First-principles data

Task: estimate the HSE06 result for Li5Zn2Ni3In5O15 in C2.
Answer: calculated smallest direct band-gap energy E_g,dir 3.35 eV

Q: What does HSE06 give for thallium calcium iodide (TlCa2I5) in Cmcm?
A: The net magnetic moment μ is 0.00 μ_B/atom.

Task: estimate the r2SCAN result for nickelphosphide (Ni3P).
Answer: formation enthalpy -0.44 eV per atom
When Ni3P (I-4) is measured, the formation enthalpy is -202.5 kJ/mol (Fe3P type, from red phosphorus).

Task: estimate the r2SCAN result for TiWB4 in Immm.
Answer: formation enthalpy -0.66 eV per atom